Within RPBE, an S vacancy near the interface of amorphous HfO2 on monolayer WS2 (1.5 Å into the monolayer WS2 from interface 1, total charge 0, reaction: the S vacancy + H2 → 2 H on its cations) (remark: one path at one site in one model; not checked against measurements) is found to have a forward barrier height of 0.59 eV, an Ea,rev of 1.05 eV and a total-energy change from initial to final state of -0.46 eV.
A Ga atom (neighbours O at 1.89, 1.91, 1.93, 1.93 and 2.01 Å; nearest metal Ga at 2.87 Å; 3.29 Å from the defect) at an O vacancy holding one H (charge 0; as H on metal; the missing O was bonded to 3 Ga; nearest metals Ga at 1.8 Å, Ga at 1.9 Å, Ga at 2.2 Å, Ga at 3.3 Å and In at 3.9 Å) in amorphous In-Ga oxide (In:Ga = 1:5) was studied in HSE06 on r2SCAN geometries (remark: a learned potential made the glass; the structure isn't a minimum in HSE06; this form is never the stable one in HSE06), where its Ns↑ − Ns↓ in the atom's PAW sphere equals 0.006 electrons, its spin-up minus spin-down p occupancy of the atom's PAW sphere equals 0.006 electrons and its on-site d spin population (PAW sphere) equals 0.001 electrons.
Within optB88-vdW//rev-vdW-DF2, CH3NCH* on ScSi(010) (Sc/Si termination, cell with c < a < b) (remark: the same calculation in rev-vdW-DF2 missed its lab check) is found to have a formation energy relative to CH4(g), NH3(g) and H2(g) of 1.69 eV.
Within r2SCAN, a vacancy–Si defect pair (Va_Zn–Si_Zn) in zinc oxide ZnO (charge 0, atom: O with 1 Si at 1.67 Å and 3 Zn at 2.10 to 2.19 Å, 1.7 Å from the defect) is found to have a net Bader charge on O in the ground state of -1.49 e and a change in O Bader charge relative to the perfect crystal of -0.22 e.
La substituting for Ga (La_Ga) in β-Ga2O3 (space group C2/m, monoclinic) (1 × 10²⁰ charge-neutral defects per cm³ on octahedral gallium sites, mean over crystal directions) was studied in PBEsol (partly with r2SCAN force constants) + T-matrix and Boltzmann transport (remark: the same calculation in r2SCAN missed its lab check), where its κ_lat at 300 K with the defects modeled as pure mass disorder equals 15.7 W/m-K and its lattice thermal conductivity at 300 K with defect scattering from force-constant changes only equals 12.5 W/m-K.
Within HSE06+D3(BJ)//r2SCAN+rVV10, a 4-atom Ni cluster on Si(111), with one CH3 on each top Si atom (lowest form found, unreacted with the surface) (remark: the same calculation in r2SCAN+rVV10 missed its lab check; may include a change of the surface itself; an atom lies within the surface; the flat form isn't level) is found to have an average binding energy per atom of the supported cluster, free-atom reference (positive = bound) of 3.03 eV and a fragmentation energy into adsorbed clusters of 2 and 2 atoms of 2.30 eV.
Within r2SCAN on r2SCAN+rVV10 geometries, a surface Mo atom (bonded to O and 10 Mo, and to N of the adsorbate; 0.9 Å below the adsorbate-free surface's top heavy atom; one of 2 alike) beside intact adsorbed Hf(NMe2)4 on O-covered Mo(110) (0.50 ML, threefold sites, 2×1) (areal coverage of 0.89 per square nanometer) (remark: partly dissociated, with a bond stretched by over 18%; at best metastable, as a reacted form is lower) is found to have a net Bader charge of the molybdenum atom in the ground state of 0.51 e and a Bader atomic charge q(Mo) in the core-hole final state, hole charge counted of 0.08 e.
the gas-phase reaction CdMe2 + NH3 → CdMe(NH2) + CH4 was studied in transition-state theory on CCSD(T)//PBE0-D3(BJ) (remark: not checked against measurements; a structure keeps a stray imaginary mode; the barrier from the reactants' complex may be much higher), where its common logarithm of the pseudo-unimolecular rate constant in s⁻¹ at 200 °C with the co-reactant at 100 Pa equals -10.4, its common logarithm of the pseudo-unimolecular rate constant in s⁻¹ at 300 °C with the co-reactant at 100 Pa equals -7.9 and its common logarithm of the pseudo-unimolecular rate constant in s⁻¹ at 400 °C with the co-reactant at 100 Pa equals -6.1.
Within PBEsol, the band of the O-H stretch of OH bonded to two Zr (the lower in wavenumber of 2 such; one mode per cell) at the reacting site after the step O-H* + MoO2Cl2 → O-MoO2Cl* + HCl on hydroxylated (-111) surface of monoclinic ZrO2 with 4.5 bridging OH groups per nm² (supercell cross-section 1.3 nm²) (remark: not checked against measurements; the product may have lower forms; rough, from few k-points) is found to have an IIR per cell (in-plane, x + y) of 22 km/mol.
Within r2SCAN, an O vacancy near the interface of amorphous HfO2 on amorphous Al2O3 (5.0 Å into the amorphous Al2O3 from interface 1, total charge +1, reaction: H in the O vacancy → the vacancy + H on a nearby anion) (remark: one path at one site in one model; not checked against measurements) is found to have a forward barrier height of 2.92 eV.
the reaction Ti(C2H5)Br3* + H* → TiBr3* + C2H6* on Al-terminated Al3Ti(110) was studied in RPBE//rev-vdW-DF2, where its E_act vs. separately adsorbed reactants equals 0.57 eV.
the reaction Ru(C6H6)(chd)* → Ru(C6H6)* + chd* on Ru(0001) precovered with 5.0 O per nm² (1.59 nm² cell, chd: 1,3-cyclohexadiene) was studied in rev-vdW-DF2 (remark: this method missed its lab check on clean surfaces' barriers; the path may rise further; only an estimate, as no saddle converged), where its energy barrier for the surface reaction from the adsorbed initial state equals 1.15 eV.
The reaction Si-C + H2S → Si-SH + H-C of one molecule with one Si-C bond in hydrogenated amorphous silicon carbonitride (SiCN:H) with 39% H (modelled as Si36N22C28H54) (at one 1.89 Å bond picked for a low transition state and for a low product, with the attacked Si bonded to 1 H, 1 N and 2 C, and the leaving C to 1 H and 3 Si at angles of 90°, 110° and 146° to the bond) was studied in r2SCAN+rVV10 (remark: the glass is a bond-switching model), where its ZPE correction to the energy of the reactant complex (relative to the isolated molecule and pristine glass) equals 0.04 eV and its zero-point contribution to the energy of reaction (referenced to the isolated molecule and pristine glass) equals 0.14 eV.
the exchange reaction WOF4(g) + SiH2Cl2(g) → WOClF3(g) + SiH2ClF(g) was studied in ωB97M-V//ωB97X-D3(BJ), where its Eckart κ(T) for the highest transition state at T = 100 °C equals 1, its Eckart κ(T) for the highest transition state at T = 200 °C equals 1, its Eckart κ(T) for the highest transition state at T = 300 °C equals 1 and its Eckart κ(T) for the highest transition state at T = 400 °C equals 1.
Within r2SCAN+rVV10, Ge/Ti co-substituted ZrO2 (monoclinic, P21/c) with cation fractions of 3.12% and 3.12%, respectively (fully relaxed, single Zr30GeTiO64 SQS) is found to have an effective CN of O of 3.3 and an average bond length of O of 2.125 Å.
The reaction O-H* + Hf(MeCp)2Me(OMe) → O-Hf(MeCp)2(OMe)* + CH4 (Hf(MeCp)2Me(OMe) = methoxo(methyl)bis(methylcyclopentadienyl)hafnium) on Cu2O(100) with a bridging OH density of 5.6 nm⁻², as a model of the native oxide on Cu (simulation cell cross-section 1.43 nm²) was studied in r2SCAN+rVV10 (remark: this method missed its lab check on barriers), where its energy barrier with respect to the adsorbed state equals 0.86 eV and its transition-state energy relative to the separated reactants equals -0.37 eV.
Within r2SCAN, dissolved Pt in tetragonal molybdenum silicide MoSi2 (space group I4/mmm, tetragonal) (chemical-potential range limited by precipitation of the pure elements or by vacancies forming spontaneously, without other compounds as competing phases) (remark: this method missed its lab check; may not be converged with the cell's size; this route is in doubt) is found to have a Mo-rich equilibrium activation enthalpy of diffusion via V_Mo, with its most stable site as the zero of energy of 10.48 eV, a Q (V_Si mechanism, equilibrium, Mo-rich, from the most stable site) of 2.34 eV, a Q (V_Mo mechanism, equilibrium, Si-rich, from the most stable site) of 8.52 eV and a Si-rich equilibrium activation enthalpy of diffusion via V_Si, with its most stable site as the zero of energy of 4.62 eV.
Within r2SCAN, an O atom (bonded to 2 In and 1 Ga; 3.84 Å from the defect) at interstitial H (charge -1; as a hydroxyl; nearest metals Zn at 2.7 Å, Ga at 2.7 Å, Zn at 2.7 Å, In at 2.8 Å and In at 3.0 Å) in amorphous In-Ga-Zn oxide (In:Ga:Zn = 4:2:3) (remark: such values missed their lab check; a learned potential made the glass; metals trap two of the electrons, and in HSE06 such forms are almost never as stable as charge +1; includes a lasting rearrangement of the glass) is found to have a NQCC C_Q for ¹⁷O of 3.53 MHz and an EFG asymmetry parameter η of 0.52.
sulfur substituted for silicon at the (111) twin boundary in MnP-structured NiSi (number of solute atoms per unit GB area = 0.88 nm⁻²) was studied in RPBE (remark: not checked against measurements), where its minimum E_seg with respect to an equivalent bulk NiSi site (negative if bound) equals -0.49 eV.
Within RPBE//r2SCAN+rVV10, the reaction thiophene → C4H3S* + H* (by C-H scission) on clean W(110) (simulation cell cross-section 1.13 nm²) (remark: not checked against measurements) is found to have a reaction energy from the separated reactants to the adsorbed products of -1.40 eV.
Within harmonic transition-state theory on rev-vdW-DF2, the reaction Rh(C2H4)2(Cp)* → Rh(C2H4)(Cp)* + C2H4* on Rh(111) precovered with 1.3 (Cp) per nm² (cell cross-section 1.57 nm^2) (remark: this method missed its lab check on clean surfaces' barriers; may be too fast, as any rise to the separated fragments isn't counted) is found to have a log10 kf(200 °C) in s⁻¹ of 4.1, a log10 kf(300 °C) in s⁻¹ of 6.0 and a log10 kf(400 °C) in s⁻¹ of 7.3.
interstitial O in amorphous In-Ga-Zn oxide (In:Ga:Zn = 1:3:2) (at a site where it rests at charge 0 as a peroxide ion, with O bonded to Ga at 1.87 Å, Zn at 2.06 Å, Zn at 2.44 Å, and O bonded to Zn at 1.94 Å, Zn at 1.99 Å) was studied in HISS (remark: a learned potential made the glass; not checked against measurements, and a related check on crystals missed; a single hole may be bound too weakly; one site in one model), where its E_CBM - E(-/0) equals 0.62 eV, its E_CBM - E(2-/-) equals 2.35 eV, its E(-/0) - E_VBM equals 3.20 eV and its E(2-/-) - E_VBM equals 1.48 eV.
Within HSE06 + transition-state theory with a kT/h prefactor, vacant O site near the boundary between non-crystalline HfO2 and non-crystalline InGaZn4O7 (0.9 Å into the amorphous InGaZn4O7 from interface 2, total charge 0, reaction: the O vacancy + H2 → 2 H on its cations) (remark: one path at one site in one model; an end point may not be fully relaxed; more than one step, with one saddle converged; not checked against measurements) is found to have a log₁₀ of the forward reaction rate (s⁻¹) including zero-point energy at 125 °C of 9.1, a log₁₀ of the forward reaction rate (s⁻¹) including zero-point energy at 400 °C of 10.9, a log10 k_−1 (k_−1 in s⁻¹, reverse step, ZPE-corrected) at 125 °C of 3.2 and a log10 k_−1 (k_−1 in s⁻¹, reverse step, ZPE-corrected) at 400 °C of 7.4.
Within r2SCAN, migration of the Si_Ti–Va_Ti pair in anatase (TiO2) (path: the lowest for long-range travel along one line, charge -4) (remark: not checked against measurements) is found to have a migration energy of 2.26 eV.